{"formula": "Ce4US5", "sg": "#87", "xc": "DFT (r2SCAN)", "total magnetic moment per atom [Bohr magnetons per atom]": 0.00}
{"formula": "C13H13NO", "sg": "#2", "xc": "r²SCAN+rVV10", "formation energy from the elements [eV/atom]": -0.10}
{"formula": "Mg5Pd10Si16", "sg": "F-43m", "xc": "DFT (r2SCAN)", "Pd 4d orbital occupancy per atom": 9.3, "occupied Pd 4d band centre relative to EF [eV]": -4.74, "Si 3p orbital occupancy per atom": 2.9, "occupied Si 3p band centre relative to EF [eV]": -4.79}
{"formula": "Pd3SnTe", "sg": "Pmmn", "xc": "r²SCAN+rVV10", "Te 5s orbital occupancy per atom": 1.8, "occupied Te 5s band centre relative to EF [eV]": -11.92, "Te 5p orbital occupancy per atom": 4.1, "occupied Te 5p band centre relative to EF [eV]": -3.99}